Relaxed structures from a DFT study of these cases:
- In on Si's site with added H near the interface of pseudomorphic Si0.75Ge0.25 on Si(001)
- In on Si's site near the interface of pseudomorphic Si0.75Ge0.25 on Si(001)

They can include metastable forms and reference structures, such as a clean host or a free molecule. Learned potentials proposed many of the starting structures, and made any amorphous part.

A periodic cell (Ge30HInSi209, charge -1, net moment 1 μB), relaxed in r2SCAN:
241
Lattice="12.174 0 0 0 12.174 0 0 0 32.9198" pbc="T T T"
Si 7.921 0.599 0.703
Si 11.568 1.854 0.709
Si 3.042 3.032 0.726
Si 6.685 4.287 0.705
Ge 10.349 5.476 0.729
Si 1.834 6.685 0.724
Si 5.475 7.925 0.724
Ge 9.127 9.135 0.728
Ge 0.634 10.308 0.705
Si 4.274 11.565 0.731
Ge 0.019 0.025 2.1
Si 3.664 1.216 2.093
Ge 7.315 2.444 2.095
Si 10.973 3.635 2.118
Si 2.411 4.851 2.073
Si 6.11 6.108 2.069
Si 9.755 7.31 2.132
Si 1.235 8.48 2.121
Si 4.863 9.739 2.101
Si 8.479 10.979 2.1
Ge 4.253 5.497 3.447
Si 7.916 6.712 3.447
Si 1.869 0.611 3.477
Si 5.475 1.799 3.47
Si 9.168 3.032 3.485
Si 0.608 4.277 3.469
Si 11.585 7.896 3.486
Si 3.045 9.137 3.476
Si 6.678 10.355 3.47
Ge 10.313 11.57 3.506
Si 6.094 0.005 4.845
Si 3.616 7.319 4.847
Si 7.302 8.519 4.796
Si 10.979 9.711 4.835
Si 2.471 10.975 4.832
Si 9.726 1.246 4.898
Ge 1.215 2.436 4.874
Ge 4.874 3.627 4.882
Ge 8.537 4.88 4.859
Si 0.009 6.079 4.862
Si 7.894 0.642 6.225
Si 1.827 6.685 6.228
Ge 5.486 7.887 6.205
Ge 9.142 9.083 6.207
Ge 0.625 10.37 6.227
Si 4.267 11.617 6.205
Si 11.54 1.829 6.272
Si 3.035 3.051 6.286
Si 6.712 4.256 6.265
Si 10.387 5.468 6.255
Si 0.003 0.031 7.641
Si 3.661 1.227 7.618
Si 7.309 2.442 7.619
Si 10.964 3.654 7.638
Si 2.434 4.88 7.622
Si 6.088 6.058 7.622
Si 9.729 7.252 7.62
Si 1.214 8.5 7.584
Ge 4.886 9.785 7.597
Ge 8.544 10.978 7.614
Si 1.837 0.636 8.984
Si 5.482 1.858 8.975
Si 9.132 3.034 8.992
Si 0.619 4.271 8.998
Si 4.269 5.453 8.978
Si 7.912 6.651 8.973
Ge 11.561 7.918 9.002
Ge 3.01 9.147 8.997
Si 6.715 10.354 8.993
Si 10.381 11.578 9.021
Si 8.495 4.845 10.348
Ge 6.12 0.024 10.362
Si 9.736 1.216 10.36
Si 1.258 2.458 10.353
Si 4.877 3.657 10.367
Si 0.032 6.079 10.381
Ge 3.664 7.271 10.401
Ge 7.321 8.506 10.369
Si 10.957 9.764 10.406
Si 2.378 10.992 10.363
Ge 11.595 1.803 11.736
Si 3.056 3.076 11.738
Si 6.697 4.257 11.741
Ge 10.328 5.509 11.729
Ge 4.22 11.588 11.745
Si 7.953 0.622 11.769
Si 1.816 6.678 11.786
Si 5.505 7.876 11.782
Si 9.142 9.162 11.772
Si 0.612 10.349 11.76
Si 3.631 1.267 13.114
Si 7.322 2.442 13.103
Si 2.452 4.871 13.143
Si 6.107 6.063 13.141
Si 9.701 7.337 13.13
Si 1.246 8.531 13.112
Si 8.534 10.973 13.143
Ge 10.96 3.659 13.17
Ge 4.878 9.72 13.155
Si 0.016 12.143 13.151
Si 1.847 0.619 14.47
Ge 5.483 1.836 14.515
Si 9.089 3.05 14.507
Si 0.651 4.264 14.518
Si 4.279 5.477 14.508
Si 7.912 6.701 14.516
Ge 11.559 7.95 14.492
Si 3.028 9.113 14.534
Si 6.72 10.37 14.521
Si 10.361 11.558 14.509
Si 2.481 11.003 15.829
Ge 9.729 1.22 15.904
Ge 1.233 2.425 15.914
Si 4.873 3.682 15.915
Si 8.499 4.855 15.867
Ge 0.001 6.077 15.916
Si 3.675 7.293 15.883
Si 7.303 8.54 15.865
Si 10.959 9.769 15.909
Si 6.102 12.161 15.912
Si 10.297 5.423 17.247
Si 9.108 9.152 17.235
Si 0.66 10.447 17.174
Si 7.894 0.599 17.302
Si 11.563 1.83 17.315
Si 3.078 3.053 17.297
Si 6.696 4.272 17.273
Si 1.88 6.665 17.269
Si 5.494 7.919 17.258
Si 4.274 11.566 17.262
Si 1.532 8.666 18.417
Si 9.553 7.24 18.492
Si 3.674 1.213 18.642
Si 7.3 2.443 18.643
Si 6.033 6.077 18.64
Si 4.939 9.758 18.633
Si 0.024 0 18.656
Si 10.937 3.65 18.664
Si 2.424 4.851 18.674
Si 8.547 10.957 18.653
H 0.317 8.625 19.282
Si 1.859 0.582 20.01
Si 5.488 1.825 20.015
Si 9.111 3.062 20.022
Si 0.616 4.186 20.023
Si 4.241 5.458 20.021
Si 7.842 6.688 19.992
Si 3.153 9.153 20.023
Si 6.736 10.362 20.018
Si 10.354 11.608 20.018
In 11.184 7.742 20.304
Si 6.098 0.003 21.381
Si 9.734 1.247 21.376
Si 1.24 2.382 21.38
Si 4.878 3.644 21.384
Si 8.523 4.891 21.374
Si 3.663 7.289 21.381
Si 7.313 8.529 21.38
Si 2.45 10.944 21.382
Si 0.091 5.876 21.529
Si 10.896 9.912 21.522
Si 7.919 0.609 22.747
Si 11.571 1.819 22.746
Si 3.053 3.037 22.745
Si 6.706 4.264 22.743
Si 5.488 7.913 22.742
Si 4.27 11.565 22.744
Si 10.346 5.424 22.794
Si 1.875 6.674 22.792
Si 9.092 9.17 22.805
Si 0.628 10.375 22.781
Si 0.019 0.017 24.136
Si 3.659 1.215 24.11
Si 7.31 2.434 24.108
Si 10.944 3.612 24.15
Si 2.475 4.854 24.138
Si 6.096 6.086 24.107
Si 9.749 7.303 24.105
Si 1.217 8.518 24.111
Si 4.871 9.737 24.106
Si 8.484 10.976 24.157
Si 1.838 0.628 25.489
Si 5.485 1.824 25.47
Si 9.123 3.013 25.498
Si 0.618 4.259 25.473
Si 4.29 5.467 25.49
Si 7.925 6.691 25.467
Si 11.568 7.91 25.473
Si 3.045 9.131 25.466
Si 6.67 10.355 25.501
Si 10.351 11.565 25.477
Si 1.229 2.447 26.848
Si 4.889 3.643 26.844
Si 8.526 4.861 26.832
Si 0.006 6.084 26.832
Si 3.659 7.304 26.826
Si 7.308 8.516 26.831
Si 10.959 9.736 26.832
Si 2.438 10.959 26.83
Si 6.073 0.005 26.85
Si 9.738 1.2 26.857
Si 7.908 0.597 28.206
Si 11.572 1.829 28.199
Si 3.057 3.051 28.202
Si 6.707 4.253 28.202
Si 10.352 5.471 28.189
Si 1.834 6.699 28.187
Si 5.484 7.908 28.188
Si 9.133 9.129 28.191
Si 0.614 10.349 28.187
Si 4.252 11.57 28.205
Si 9.739 7.297 29.544
Si 1.226 8.524 29.547
Si 4.876 9.734 29.545
Si 0.01 0 29.55
Si 3.652 1.223 29.564
Si 7.308 2.427 29.563
Si 10.961 3.653 29.56
Si 2.445 4.878 29.553
Si 6.084 6.081 29.551
Si 8.522 10.949 29.56
Si 1.829 0.61 30.919
Si 5.479 1.826 30.924
Si 9.133 3.038 30.917
Si 0.622 4.266 30.91
Si 4.263 5.482 30.921
Si 7.909 6.695 30.903
Si 11.569 7.907 30.894
Si 3.057 9.125 30.908
Si 6.694 10.345 30.913
Si 10.356 11.571 30.905
Si 10.959 9.733 32.236
Si 9.749 1.216 32.278
Si 1.223 2.439 32.274
Si 4.862 3.653 32.283
Si 8.5 4.866 32.256
Si 0.024 6.097 32.262
Si 3.655 7.306 32.285
Si 7.28 8.511 32.262
Si 2.478 10.959 32.258
Si 6.091 12.169 32.278

A periodic cell (Ge30HInSi209), relaxed in r2SCAN:
241
Lattice="12.174 0 0 0 12.174 0 0 0 32.9198" pbc="T T T"
Si 7.916 0.598 0.699
Si 11.565 1.852 0.705
Si 3.038 3.032 0.721
Si 6.682 4.286 0.7
Ge 10.345 5.475 0.723
Si 1.83 6.684 0.718
Si 5.47 7.924 0.718
Ge 9.122 9.134 0.723
Ge 0.629 10.308 0.7
Si 4.27 11.564 0.725
Ge 0.015 0.024 2.095
Si 3.66 1.215 2.087
Ge 7.311 2.443 2.09
Si 10.969 3.633 2.112
Si 2.407 4.85 2.068
Si 6.106 6.108 2.064
Si 9.751 7.309 2.126
Si 1.231 8.48 2.114
Si 4.858 9.738 2.095
Si 8.475 10.978 2.095
Ge 4.249 5.497 3.443
Si 7.912 6.711 3.442
Si 1.864 0.61 3.472
Si 5.47 1.798 3.465
Si 9.162 3.031 3.48
Si 0.603 4.276 3.463
Si 11.581 7.896 3.479
Si 3.04 9.136 3.47
Si 6.672 10.354 3.465
Ge 10.308 11.569 3.5
Si 6.088 0.004 4.841
Si 3.612 7.319 4.842
Si 7.297 8.519 4.792
Si 10.974 9.711 4.83
Si 2.466 10.974 4.826
Si 9.72 1.245 4.892
Ge 1.21 2.435 4.868
Ge 4.87 3.628 4.877
Ge 8.533 4.88 4.854
Si 0.005 6.079 4.857
Si 7.888 0.642 6.22
Si 10.382 5.468 6.249
Si 1.821 6.685 6.223
Ge 5.48 7.887 6.201
Ge 9.136 9.083 6.201
Ge 0.619 10.369 6.221
Si 4.261 11.616 6.199
Si 11.535 1.828 6.265
Si 3.03 3.052 6.28
Si 6.707 4.256 6.259
Si 12.17 0.03 7.635
Si 3.655 1.227 7.612
Si 7.304 2.442 7.613
Si 10.96 3.653 7.631
Si 2.428 4.88 7.618
Si 6.082 6.058 7.617
Si 9.723 7.252 7.614
Si 1.207 8.501 7.58
Ge 4.879 9.785 7.593
Ge 8.538 10.978 7.608
Si 1.829 0.636 8.977
Si 5.476 1.857 8.969
Si 9.128 3.032 8.985
Si 0.612 4.271 8.994
Si 4.262 5.453 8.975
Si 7.906 6.652 8.967
Ge 11.554 7.919 8.997
Ge 3.004 9.148 8.992
Si 6.708 10.354 8.988
Si 10.374 11.577 9.015
Si 1.251 2.457 10.348
Si 8.493 4.845 10.339
Ge 6.113 0.025 10.357
Si 9.73 1.215 10.356
Si 4.869 3.654 10.361
Si 0.025 6.08 10.376
Ge 3.657 7.273 10.394
Ge 7.315 8.507 10.364
Si 10.95 9.765 10.402
Si 2.369 10.993 10.357
Ge 11.588 1.801 11.732
Si 3.047 3.071 11.733
Si 6.695 4.254 11.727
Ge 10.321 5.51 11.725
Ge 4.211 11.591 11.735
Si 7.946 0.62 11.764
Si 1.808 6.681 11.78
Si 5.497 7.878 11.774
Si 9.134 9.162 11.768
Si 0.604 10.349 11.757
Si 3.618 1.263 13.115
Si 7.313 2.442 13.096
Si 2.447 4.871 13.133
Si 6.107 6.06 13.123
Si 9.697 7.339 13.127
Si 1.238 8.532 13.111
Ge 4.863 9.725 13.144
Si 8.527 10.974 13.14
Ge 10.954 3.661 13.163
Si 0.007 12.142 13.15
Si 1.837 0.608 14.476
Ge 5.474 1.835 14.51
Si 9.081 3.051 14.499
Si 0.644 4.268 14.509
Si 4.284 5.473 14.486
Si 7.902 6.704 14.506
Ge 11.552 7.952 14.492
Si 3.021 9.115 14.531
Si 6.703 10.376 14.508
Si 10.353 11.555 14.51
Si 7.276 8.545 15.847
Si 2.454 10.988 15.845
Ge 9.717 1.222 15.898
Ge 1.225 2.428 15.904
Si 4.866 3.685 15.904
Si 8.49 4.857 15.856
Ge 0.012 6.083 15.912
Si 3.686 7.284 15.854
Si 10.95 9.769 15.916
Si 6.085 12.16 15.909
Si 10.294 5.43 17.225
Si 1.902 6.69 17.239
Si 9.077 9.141 17.217
Si 0.651 10.402 17.213
Si 7.882 0.597 17.294
Si 11.556 1.831 17.305
Si 3.07 3.055 17.288
Si 6.688 4.275 17.264
Si 5.482 7.921 17.252
Si 4.257 11.561 17.261
Si 9.533 7.226 18.491
Si 1.435 8.593 18.487
Si 0.009 0.002 18.648
Si 3.664 1.217 18.635
Si 7.288 2.445 18.634
Si 10.919 3.659 18.645
Si 2.433 4.876 18.644
Si 6.044 6.085 18.636
Si 4.912 9.751 18.635
Si 8.537 10.957 18.645
In 11.444 8.284 19.67
Si 1.839 0.604 20.002
Si 5.477 1.829 20.008
Si 9.095 3.079 20.01
Si 0.603 4.23 19.98
Si 4.242 5.468 20.012
Si 7.844 6.701 20.005
Si 3.106 9.15 20.006
Si 6.719 10.365 20.005
Si 10.331 11.649 20.02
H 11.863 7.149 21.108
Si 6.09 0.006 21.371
Si 9.713 1.278 21.373
Si 1.22 2.42 21.369
Si 4.869 3.65 21.375
Si 8.503 4.894 21.369
Si 3.655 7.299 21.37
Si 7.3 8.539 21.372
Si 2.44 10.956 21.369
Si 10.894 9.926 21.488
Si 0.094 5.809 21.628
Si 7.91 0.608 22.741
Si 11.562 1.821 22.738
Si 3.047 3.038 22.739
Si 6.693 4.26 22.741
Si 5.479 7.913 22.736
Si 4.263 11.564 22.733
Si 10.302 5.41 22.818
Si 1.907 6.659 22.826
Si 9.104 9.15 22.766
Si 0.622 10.374 22.761
Si 0.015 0.012 24.124
Si 3.652 1.212 24.101
Si 7.301 2.43 24.105
Si 6.092 6.087 24.102
Si 9.745 7.309 24.106
Si 1.212 8.52 24.105
Si 4.866 9.739 24.098
Si 8.497 10.961 24.128
Si 10.941 3.6 24.156
Si 2.486 4.833 24.161
Si 1.832 0.626 25.48
Si 5.476 1.823 25.464
Si 9.113 3.01 25.497
Si 0.613 4.255 25.478
Si 4.298 5.466 25.5
Si 7.918 6.693 25.463
Si 11.567 7.91 25.47
Si 3.041 9.133 25.46
Si 6.676 10.352 25.48
Si 10.346 11.563 25.465
Si 6.073 0 26.836
Si 1.225 2.441 26.846
Si 4.889 3.638 26.846
Si 8.521 4.862 26.829
Si 0.002 6.085 26.831
Si 3.655 7.306 26.823
Si 7.304 8.519 26.823
Si 10.956 9.738 26.826
Si 2.434 10.96 26.824
Si 9.733 1.195 26.851
Si 7.902 0.594 28.199
Si 11.567 1.824 28.195
Si 3.053 3.048 28.198
Si 6.706 4.25 28.202
Si 10.348 5.47 28.186
Si 1.831 6.697 28.184
Si 5.48 7.909 28.182
Si 9.129 9.128 28.185
Si 0.61 10.347 28.182
Si 4.251 11.567 28.195
Si 2.441 4.876 29.549
Si 6.081 6.082 29.545
Si 9.735 7.297 29.539
Si 1.222 8.524 29.542
Si 4.873 9.734 29.54
Si 0.006 12.17 29.547
Si 3.651 1.22 29.557
Si 7.306 2.424 29.559
Si 10.958 3.65 29.555
Si 8.518 10.948 29.554
Si 1.826 0.608 30.912
Si 5.476 1.825 30.92
Si 9.13 3.035 30.912
Si 0.618 4.264 30.905
Si 4.259 5.481 30.916
Si 7.905 6.695 30.898
Si 11.564 7.906 30.889
Si 3.053 9.124 30.902
Si 6.69 10.344 30.907
Si 10.351 11.568 30.9
Si 10.954 9.732 32.233
Si 9.746 1.214 32.274
Si 1.22 2.437 32.268
Si 4.858 3.653 32.277
Si 8.497 4.865 32.251
Si 0.019 6.097 32.257
Si 3.651 7.305 32.28
Si 7.276 8.511 32.257
Si 2.473 10.958 32.254
Si 6.088 12.168 32.273

A periodic cell (Ge30HInSi209), relaxed in r2SCAN:
241
Lattice="12.174 0 0 0 12.174 0 0 0 32.9198" pbc="T T T"
Si 7.918 0.596 0.697
Si 11.566 1.85 0.702
Si 3.04 3.029 0.719
Si 6.682 4.284 0.699
Ge 10.345 5.473 0.722
Si 1.831 6.682 0.717
Si 5.472 7.923 0.718
Ge 9.124 9.131 0.723
Ge 0.63 10.305 0.699
Si 4.271 11.561 0.724
Ge 0.015 0.022 2.094
Si 3.661 1.212 2.086
Ge 7.311 2.441 2.089
Si 10.969 3.63 2.111
Si 2.409 4.847 2.067
Si 6.107 6.105 2.063
Si 9.752 7.306 2.125
Si 1.232 8.477 2.114
Si 4.86 9.736 2.095
Si 8.476 10.975 2.094
Ge 4.25 5.493 3.442
Si 7.912 6.708 3.441
Si 1.866 0.606 3.47
Si 5.471 1.795 3.464
Si 9.163 3.028 3.479
Si 0.604 4.272 3.462
Si 11.582 7.892 3.479
Si 3.041 9.132 3.469
Si 6.674 10.351 3.465
Ge 10.309 11.565 3.5
Si 6.09 0.001 4.84
Si 3.613 7.316 4.842
Si 7.298 8.515 4.792
Si 10.975 9.707 4.83
Si 2.467 10.97 4.826
Si 9.721 1.242 4.892
Ge 1.211 2.431 4.867
Ge 4.87 3.623 4.877
Ge 8.534 4.876 4.854
Si 0.006 6.075 4.856
Si 7.889 0.638 6.22
Si 10.383 5.463 6.248
Si 1.823 6.68 6.222
Ge 5.481 7.883 6.201
Ge 9.137 9.079 6.201
Ge 0.621 10.364 6.221
Si 4.262 11.611 6.199
Si 11.536 1.823 6.265
Si 3.031 3.046 6.28
Si 6.708 4.251 6.259
Si 12.172 0.025 7.635
Si 3.656 1.222 7.613
Si 7.305 2.437 7.614
Si 10.96 3.648 7.63
Si 2.43 4.875 7.617
Si 6.083 6.053 7.617
Si 9.725 7.248 7.614
Si 1.209 8.496 7.579
Ge 4.881 9.781 7.594
Ge 8.539 10.974 7.609
Si 1.831 0.629 8.978
Si 5.477 1.851 8.97
Si 9.13 3.027 8.984
Si 0.613 4.265 8.992
Si 4.263 5.447 8.975
Si 7.907 6.647 8.967
Ge 11.556 7.913 8.996
Ge 3.006 9.141 8.992
Si 6.711 10.35 8.99
Si 10.376 11.572 9.016
Si 1.251 2.451 10.347
Si 8.494 4.84 10.339
Ge 6.115 0.021 10.36
Si 9.732 1.211 10.356
Si 4.869 3.648 10.363
Si 0.027 6.074 10.376
Ge 3.659 7.266 10.396
Ge 7.316 8.502 10.365
Si 10.952 9.759 10.402
Si 2.372 10.986 10.359
Ge 11.589 1.797 11.733
Si 3.045 3.065 11.735
Si 6.696 4.249 11.728
Ge 10.322 5.505 11.724
Ge 4.215 11.582 11.739
Si 7.948 0.619 11.767
Si 1.81 6.673 11.781
Si 5.499 7.871 11.776
Si 9.137 9.155 11.768
Si 0.606 10.342 11.757
Si 3.614 1.254 13.114
Si 7.318 2.443 13.101
Si 2.446 4.864 13.136
Si 6.108 6.053 13.126
Si 9.699 7.332 13.128
Si 1.238 8.523 13.111
Si 8.528 10.968 13.138
Si 0.008 12.136 13.148
Ge 10.957 3.657 13.164
Ge 4.868 9.715 13.151
Si 1.835 0.594 14.48
Ge 5.471 1.832 14.502
Si 9.086 3.057 14.508
Si 0.643 4.264 14.515
Si 4.284 5.466 14.489
Si 7.906 6.695 14.508
Ge 11.555 7.941 14.495
Si 3.021 9.105 14.531
Si 6.713 10.362 14.514
Si 10.353 11.549 14.505
Ge 9.719 1.218 15.893
Ge 1.226 2.419 15.902
Si 4.869 3.676 15.904
Si 8.505 4.865 15.875
Ge 0.013 6.076 15.925
Si 3.682 7.276 15.858
Si 7.295 8.531 15.858
Si 10.947 9.764 15.909
Si 2.442 10.97 15.851
Si 6.077 12.155 15.893
Si 5.486 7.913 17.243
Si 9.1 9.128 17.229
Si 0.635 10.379 17.218
Si 4.253 11.553 17.25
Si 7.867 0.605 17.273
Si 11.553 1.832 17.303
Si 3.069 3.054 17.286
Si 6.691 4.271 17.262
Si 10.298 5.457 17.264
Si 1.901 6.692 17.254
Si 1.373 8.579 18.51
Si 3.664 1.208 18.624
Si 7.292 2.441 18.633
Si 6.05 6.082 18.63
Si 9.622 7.283 18.562
Si 4.91 9.745 18.62
Si 8.504 10.954 18.605
Si 0.005 12.163 18.629
Si 10.939 3.658 18.653
Si 2.422 4.863 18.651
Si 1.833 0.595 19.986
Si 5.475 1.823 20.001
Si 9.11 3.062 20.008
Si 0.612 4.208 20.017
Si 4.244 5.46 20.002
Si 7.865 6.69 19.982
In 11.654 7.844 19.972
Si 3.103 9.115 19.968
Si 6.71 10.354 19.995
Si 10.3 11.639 19.957
Si 10.704 9.771 21.285
Si 2.477 10.944 21.313
Si 6.09 -0.001 21.36
Si 9.721 1.245 21.37
Si 1.234 2.395 21.363
Si 4.87 3.645 21.368
Si 8.511 4.886 21.363
Si 3.639 7.285 21.36
Si 7.261 8.509 21.353
Si 0.042 5.928 21.482
H 11.478 10.628 22.388
Si 7.906 0.607 22.734
Si 11.573 1.817 22.73
Si 3.047 3.037 22.733
Si 6.696 4.257 22.729
Si 5.454 7.898 22.729
Si 4.267 11.562 22.734
Si 10.337 5.429 22.761
Si 1.851 6.64 22.756
Si 9.035 9.125 22.774
Si 0.818 10.426 22.895
Si 3.664 1.219 24.098
Si 7.308 2.433 24.097
Si 10.943 3.62 24.124
Si 2.468 4.848 24.13
Si 6.086 6.079 24.094
Si 9.736 7.287 24.087
Si 1.213 8.46 24.116
Si 4.869 9.731 24.091
Si 8.497 10.967 24.12
Si 0.048 0.068 24.183
Si 1.871 0.653 25.519
Si 5.487 1.823 25.461
Si 9.126 3.015 25.479
Si 0.611 4.257 25.46
Si 4.284 5.463 25.48
Si 7.913 6.686 25.455
Si 11.541 7.907 25.468
Si 3.046 9.131 25.459
Si 6.679 10.349 25.478
Si 10.353 11.556 25.466
Si 6.077 -0.001 26.833
Si 9.737 1.2 26.84
Si 4.886 3.641 26.836
Si 8.522 4.857 26.821
Si 12.172 6.08 26.821
Si 3.655 7.299 26.818
Si 7.305 8.513 26.818
Si 10.956 9.736 26.83
Si 2.439 10.956 26.831
Si 1.229 2.466 26.859
Si 7.907 0.594 28.193
Si 11.568 1.825 28.193
Si 3.061 3.057 28.205
Si 6.705 4.249 28.193
Si 10.345 5.468 28.18
Si 1.827 6.697 28.178
Si 5.48 7.907 28.177
Si 9.126 9.125 28.184
Si 0.611 10.347 28.184
Si 4.258 11.563 28.197
Si 6.081 6.079 29.541
Si 9.735 7.295 29.537
Si 1.223 8.521 29.541
Si 4.877 9.73 29.54
Si 0.007 12.172 29.545
Si 3.652 1.219 29.555
Si 7.307 2.423 29.553
Si 10.957 3.65 29.553
Si 2.442 4.882 29.55
Si 8.52 10.948 29.551
Si 1.828 0.607 30.911
Si 5.478 1.823 30.916
Si 9.129 3.034 30.909
Si 0.618 4.263 30.903
Si 4.262 5.483 30.916
Si 7.905 6.693 30.895
Si 11.565 7.904 30.888
Si 3.055 9.122 30.901
Si 6.693 10.342 30.907
Si 10.352 11.567 30.899
Si 8.497 4.863 32.249
Si 10.955 9.73 32.232
Si 9.746 1.213 32.272
Si 1.22 2.436 32.266
Si 4.859 3.651 32.274
Si 0.019 6.094 32.255
Si 3.653 7.305 32.281
Si 7.278 8.509 32.256
Si 2.474 10.956 32.252
Si 6.089 12.166 32.271
